Relaxed structures from a DFT study of HCl adsorbed on Si-terminated Mo3Si(110) precovered with 11.8 O per nm²

They can include metastable forms and reference structures, such as a clean host or a free molecule. Learned potentials proposed many of the starting structures, and made any amorphous part.

A slab (ClHMo48O16Si24), relaxed in rev-vdW-DF2 with the first 32 atoms held:
90
Lattice="11.9807 0 0 -3.9936 11.2955 0 0 0 22.5" pbc="T T F"
Si 5.99 0 6
Si 9.984 1.412 6
Si 1.997 2.824 6
Si 5.99 4.236 6
Si -1.997 5.648 6
Si 1.997 7.06 6
Si 5.99 8.472 6
Si -1.997 9.884 6
Mo 0.499 0.706 6.865
Mo 3.494 0.706 6.865
Mo -0.499 3.53 6.865
Mo 8.486 3.53 6.865
Mo 4.493 6.354 6.865
Mo 7.488 6.354 6.865
Mo 0.499 9.178 6.865
Mo 3.494 9.178 6.865
Mo 7.987 0.706 7.729
Mo 5.99 2.118 7.729
Mo 3.994 3.53 7.729
Mo 1.997 4.942 7.729
Mo 0 6.354 7.729
Mo -1.997 7.766 7.729
Mo 7.987 9.178 7.729
Mo 5.99 10.589 7.729
Mo 1.498 2.118 8.594
Mo 10.483 2.118 8.594
Mo 6.489 4.942 8.594
Mo 9.485 4.942 8.594
Mo 2.496 7.766 8.594
Mo 5.491 7.766 8.594
Mo -1.498 10.589 8.594
Mo 1.498 10.589 8.594
Si 0.037 4.225 9.445
Si 0.014 8.45 9.442
Si 0.019 0.015 9.491
Si 3.955 1.437 9.471
Si 7.949 2.815 9.472
Si 4.006 5.643 9.46
Si 7.967 7.058 9.485
Si 3.982 9.899 9.492
Mo 9.41 0.679 10.345
Mo 6.465 0.765 10.33
Mo 5.459 3.512 10.345
Mo 2.52 3.585 10.349
Mo 1.47 6.33 10.258
Mo -1.456 6.401 10.338
Mo -2.538 9.124 10.354
Mo 6.502 9.237 10.354
Mo 10.021 3.495 11.017
Mo 0.006 10.519 11.036
Mo 8.081 4.933 11.146
Mo 4.014 7.72 11.137
Mo -0.002 2.072 11.231
Mo 6.006 6.291 11.232
Mo 2.047 9.203 11.228
Mo 2.026 0.583 11.319
Mo 0.503 4.992 12.016
Mo 4.506 2.03 12.093
Mo 8.513 7.61 12.091
Mo -0.476 7.702 12.099
Mo 7.454 10.654 12.133
Mo 7.435 2.054 12.178
Mo 3.438 5.013 12.177
Mo 4.472 10.695 12.173
Si 1.864 2.891 12.729
Si 5.969 4.283 12.81
Si 2.092 7.139 12.76
Si 5.809 8.485 12.759
O 8.775 5.734 13.078
O -2.654 10.879 13.134
O 11.356 1.241 13.156
O 2.79 1.643 13.234
Si 9.951 2.112 13.23
Si 10.018 4.674 13.237
O 6.737 7.213 13.225
Si -1.259 9.992 13.241
O 2.618 10.037 13.188
Si 1.245 10.959 13.267
O 5.766 1.216 13.546
O 4.53 3.829 13.504
O -1.806 8.428 13.508
O 8.693 1.067 13.559
O 7.212 3.584 13.57
O 1.865 4.299 13.597
O 5.984 9.9 13.602
O -0.705 5.774 13.734
O 10.04 3.403 14.317
O -0.008 10.438 14.274
H -0.193 5.734 14.573
Cl 1.91 7.3 14.862

A slab (ClHMo48O16Si24), relaxed in rev-vdW-DF2 with the first 32 atoms held:
90
Lattice="11.9807 0 0 -3.9936 11.2955 0 0 0 22.5" pbc="T T F"
Si 5.99 0 6
Si 9.984 1.412 6
Si 1.997 2.824 6
Si 5.99 4.236 6
Si -1.997 5.648 6
Si 1.997 7.06 6
Si 5.99 8.472 6
Si -1.997 9.884 6
Mo 0.499 0.706 6.865
Mo 3.494 0.706 6.865
Mo -0.499 3.53 6.865
Mo 8.486 3.53 6.865
Mo 4.493 6.354 6.865
Mo 7.488 6.354 6.865
Mo 0.499 9.178 6.865
Mo 3.494 9.178 6.865
Mo 7.987 0.706 7.729
Mo 5.99 2.118 7.729
Mo 3.994 3.53 7.729
Mo 1.997 4.942 7.729
Mo 0 6.354 7.729
Mo -1.997 7.766 7.729
Mo 7.987 9.178 7.729
Mo 5.99 10.589 7.729
Mo 1.498 2.118 8.594
Mo 10.483 2.118 8.594
Mo 6.489 4.942 8.594
Mo 9.485 4.942 8.594
Mo 2.496 7.766 8.594
Mo 5.491 7.766 8.594
Mo -1.498 10.589 8.594
Mo 1.498 10.589 8.594
Si 0.037 4.217 9.436
Si 0.022 0.015 9.494
Si 3.955 1.436 9.47
Si 7.948 2.816 9.474
Si 4.004 5.643 9.46
Si 7.966 7.057 9.49
Si 0.014 8.447 9.45
Si 3.979 9.899 9.493
Mo 1.464 6.317 10.24
Mo 9.41 0.68 10.346
Mo 6.468 0.763 10.331
Mo 5.456 3.51 10.347
Mo -1.453 6.397 10.33
Mo 2.523 3.584 10.354
Mo -2.53 9.118 10.359
Mo 6.504 9.242 10.353
Mo 10.023 3.507 11.011
Mo 0.008 10.521 11.033
Mo 4.015 7.717 11.142
Mo -0.001 2.081 11.231
Mo 8.087 4.931 11.159
Mo 6 6.291 11.236
Mo 2.032 9.205 11.238
Mo 2.027 0.581 11.331
Mo 0.495 4.993 12.046
Mo 4.506 2.026 12.095
Mo 8.509 7.61 12.094
Mo 7.45 10.663 12.135
Mo 7.442 2.056 12.176
Mo 3.415 5.001 12.204
Mo -0.488 7.592 12.159
Mo 4.475 10.706 12.183
Si 1.859 2.879 12.741
Si 2.047 7.098 12.67
Si 5.959 4.276 12.814
Si 5.821 8.499 12.753
O 8.747 5.732 13.067
O -2.657 10.874 13.125
O 11.357 1.26 13.155
O 2.788 1.623 13.225
Si 9.963 2.158 13.235
O 6.727 7.214 13.225
Si -1.281 9.948 13.226
O 2.61 10.028 13.199
Si 10.073 4.771 13.257
Si 1.232 10.947 13.273
O 4.529 3.816 13.518
O -1.862 8.411 13.528
O 8.71 1.098 13.556
O 5.75 1.205 13.552
O 7.21 3.58 13.562
O 1.878 4.273 13.622
O -0.675 5.857 13.621
O 5.987 9.91 13.607
O 10.058 3.46 14.296
O -0.028 10.407 14.257
H 0.365 6.387 14.839
Cl 1.395 7.08 15.361

A slab (ClHMo48O16Si24), relaxed in rev-vdW-DF2 with the first 32 atoms held:
90
Lattice="11.9807 0 0 -3.9936 11.2955 0 0 0 22.5" pbc="T T F"
Si 5.99 0 6
Si 9.984 1.412 6
Si 1.997 2.824 6
Si 5.99 4.236 6
Si -1.997 5.648 6
Si 1.997 7.06 6
Si 5.99 8.472 6
Si -1.997 9.884 6
Mo 0.499 0.706 6.865
Mo 3.494 0.706 6.865
Mo -0.499 3.53 6.865
Mo 8.486 3.53 6.865
Mo 4.493 6.354 6.865
Mo 7.488 6.354 6.865
Mo 0.499 9.178 6.865
Mo 3.494 9.178 6.865
Mo 7.987 0.706 7.729
Mo 5.99 2.118 7.729
Mo 3.994 3.53 7.729
Mo 1.997 4.942 7.729
Mo 0 6.354 7.729
Mo -1.997 7.766 7.729
Mo 7.987 9.178 7.729
Mo 5.99 10.589 7.729
Mo 1.498 2.118 8.594
Mo 10.483 2.118 8.594
Mo 6.489 4.942 8.594
Mo 9.485 4.942 8.594
Mo 2.496 7.766 8.594
Mo 5.491 7.766 8.594
Mo -1.498 10.589 8.594
Mo 1.498 10.589 8.594
Si 7.945 2.831 9.44
Si 0.042 4.231 9.434
Si 3.993 5.675 9.444
Si 0.028 0.025 9.491
Si 3.955 1.426 9.45
Si 7.988 7.057 9.475
Si 0.001 8.431 9.482
Si 4.006 9.884 9.466
Mo 9.413 0.667 10.342
Mo 6.482 0.795 10.335
Mo 5.435 3.525 10.27
Mo 2.538 3.575 10.319
Mo -1.488 6.384 10.341
Mo 6.524 9.248 10.34
Mo 1.451 6.325 10.411
Mo -2.534 9.126 10.368
Mo 9.973 3.494 11.003
Mo -0.034 10.551 11.035
Mo 2.052 9.289 11.126
Mo -0.01 2.101 11.228
Mo 8.002 4.881 11.216
Mo 6.044 6.329 11.17
Mo 4.032 7.748 11.151
Mo 2.013 0.637 11.378
Mo 4.544 2.052 12.046
Mo 0.366 4.843 12.039
Mo 3.6 5.027 12.107
Mo 8.535 7.62 12.124
Mo 4.439 10.628 12.141
Mo 7.467 10.684 12.141
Mo 7.304 2.093 12.169
Mo -0.597 7.733 12.188
Si 1.992 3.032 12.747
Si 5.891 4.203 12.72
Si 5.935 8.584 12.705
Si 1.94 7.212 12.759
O 11.293 1.268 13.138
O 8.66 5.692 13.12
O 2.819 1.703 13.23
Si 9.871 2.118 13.178
O 3.501 6.867 13.162
O 6.661 7.21 13.192
O 2.571 10.014 13.155
O -2.671 10.952 13.161
Si 9.979 4.718 13.264
Si -1.341 9.97 13.305
Si 1.182 10.923 13.276
O 8.584 1.088 13.487
O 5.72 1.189 13.596
O 2.158 4.43 13.617
O -0.7 5.688 13.564
O -1.986 8.457 13.613
O 6.001 9.969 13.61
O 0.832 7.77 13.758
O 9.865 3.391 14.277
O -0.084 10.479 14.293
H 5.931 2.289 15.008
Cl 6.202 3.437 15.612

A slab (ClHMo48O16Si24), relaxed in rev-vdW-DF2 with the first 32 atoms held:
90
Lattice="11.9807 0 0 -3.9936 11.2955 0 0 0 22.5" pbc="T T F"
Si 5.99 0 6
Si 9.984 1.412 6
Si 1.997 2.824 6
Si 5.99 4.236 6
Si -1.997 5.648 6
Si 1.997 7.06 6
Si 5.99 8.472 6
Si -1.997 9.884 6
Mo 0.499 0.706 6.865
Mo 3.494 0.706 6.865
Mo -0.499 3.53 6.865
Mo 8.486 3.53 6.865
Mo 4.493 6.354 6.865
Mo 7.488 6.354 6.865
Mo 0.499 9.178 6.865
Mo 3.494 9.178 6.865
Mo 7.987 0.706 7.729
Mo 5.99 2.118 7.729
Mo 3.994 3.53 7.729
Mo 1.997 4.942 7.729
Mo 0 6.354 7.729
Mo -1.997 7.766 7.729
Mo 7.987 9.178 7.729
Mo 5.99 10.589 7.729
Mo 1.498 2.118 8.594
Mo 10.483 2.118 8.594
Mo 6.489 4.942 8.594
Mo 9.485 4.942 8.594
Mo 2.496 7.766 8.594
Mo 5.491 7.766 8.594
Mo -1.498 10.589 8.594
Mo 1.498 10.589 8.594
Si 0.019 8.445 9.418
Si 0.02 0.021 9.48
Si 3.954 1.433 9.482
Si 7.947 2.827 9.456
Si 0.029 4.241 9.463
Si 4 5.664 9.46
Si 7.985 7.059 9.465
Si 3.988 9.884 9.489
Mo 9.418 0.662 10.345
Mo 6.475 0.785 10.333
Mo 5.436 3.519 10.29
Mo 2.508 3.578 10.322
Mo 1.468 6.338 10.339
Mo 6.51 9.236 10.341
Mo -1.473 6.404 10.351
Mo -2.55 9.138 10.351
Mo 9.998 3.475 11.025
Mo -0.002 10.536 11.034
Mo -0.012 2.075 11.239
Mo 8.068 4.915 11.192
Mo 6.055 6.306 11.169
Mo 4.003 7.703 11.174
Mo 2.057 9.211 11.216
Mo 2.024 0.62 11.329
Mo -0.544 7.895 12.008
Mo 4.517 2.119 12.121
Mo 0.474 4.954 12.068
Mo 3.586 4.972 12.126
Mo 8.526 7.604 12.109
Mo 4.47 10.601 12.15
Mo 7.481 10.662 12.139
Mo 7.364 2.059 12.166
Si 1.907 2.96 12.713
Si 6.095 4.205 12.723
Si 5.949 8.54 12.706
Si 1.816 7.219 12.941
O 8.798 5.715 13.124
O 3.447 6.832 13.095
O 11.314 1.23 13.158
Si 9.87 2.037 13.181
O 6.7 7.18 13.215
O 2.63 10.013 13.192
O -2.645 10.92 13.164
Si 1.267 10.969 13.245
O 2.792 1.7 13.255
Si 9.991 4.593 13.282
Si -1.253 10.044 13.29
O 8.602 0.998 13.499
O 5.802 1.223 13.537
O -1.781 8.456 13.534
O 4.684 3.859 13.554
O 1.981 4.388 13.564
O 6.032 9.921 13.614
O -0.685 5.454 13.936
O 9.809 3.284 14.31
O 0.011 10.509 14.285
H -0.213 5.193 14.752
Cl 1.333 7.511 14.963

A slab (Mo48O16Si24), relaxed in rev-vdW-DF2 with the first 32 atoms held:
88
Lattice="11.9807 0 0 -3.9936 11.2955 0 0 0 22.5" pbc="T T F"
Si 5.99 0 6
Si 9.984 1.412 6
Si 1.997 2.824 6
Si 5.99 4.236 6
Si -1.997 5.648 6
Si 1.997 7.06 6
Si 5.99 8.472 6
Si -1.997 9.884 6
Mo 0.499 0.706 6.865
Mo 3.494 0.706 6.865
Mo -0.499 3.53 6.865
Mo 8.486 3.53 6.865
Mo 4.493 6.354 6.865
Mo 7.488 6.354 6.865
Mo 0.499 9.178 6.865
Mo 3.494 9.178 6.865
Mo 7.987 0.706 7.729
Mo 5.99 2.118 7.729
Mo 3.994 3.53 7.729
Mo 1.997 4.942 7.729
Mo 0 6.354 7.729
Mo -1.997 7.766 7.729
Mo 7.987 9.178 7.729
Mo 5.99 10.589 7.729
Mo 1.498 2.118 8.594
Mo 10.483 2.118 8.594
Mo 6.489 4.942 8.594
Mo 9.485 4.942 8.594
Mo 2.496 7.766 8.594
Mo 5.491 7.766 8.594
Mo -1.498 10.589 8.594
Mo 1.498 10.589 8.594
Si 0.04 4.222 9.43
Si 0.025 0.014 9.494
Si 3.955 1.437 9.468
Si 7.949 2.817 9.473
Si 3.999 5.642 9.458
Si 7.968 7.056 9.489
Si 0.014 8.445 9.452
Si 3.983 9.899 9.485
Mo 9.41 0.678 10.345
Mo 6.466 0.767 10.329
Mo 5.453 3.512 10.347
Mo 1.465 6.319 10.26
Mo -1.448 6.4 10.331
Mo 6.509 9.243 10.35
Mo 2.523 3.585 10.354
Mo -2.525 9.115 10.361
Mo 10.025 3.509 11.007
Mo 0.007 10.525 11.029
Mo 4.015 7.718 11.124
Mo -0.001 2.081 11.23
Mo 8.086 4.93 11.157
Mo 5.996 6.293 11.237
Mo 2.033 9.215 11.217
Mo 2.027 0.584 11.338
Mo 0.466 4.966 12.047
Mo 4.503 2.027 12.096
Mo 8.509 7.611 12.093
Mo 7.451 10.662 12.134
Mo 7.436 2.057 12.176
Mo 3.413 5.005 12.203
Mo -0.485 7.563 12.194
Mo 4.469 10.701 12.178
Si 1.862 2.885 12.747
Si 2.047 7.108 12.677
Si 5.812 8.502 12.747
Si 5.953 4.276 12.815
O 8.724 5.726 13.063
O -2.658 10.871 13.125
O 11.353 1.26 13.153
O 2.784 1.622 13.225
Si 9.957 2.153 13.23
O 6.719 7.216 13.218
Si -1.29 9.93 13.225
O 2.608 10.023 13.188
Si 10.054 4.774 13.264
Si 1.229 10.941 13.268
O 5.746 1.199 13.549
O 4.524 3.811 13.52
O -1.884 8.402 13.54
O 8.704 1.093 13.551
O 7.201 3.575 13.563
O 1.878 4.28 13.624
O -0.69 5.845 13.578
O 5.986 9.913 13.601
O -0.031 10.393 14.248
O 10.039 3.455 14.29
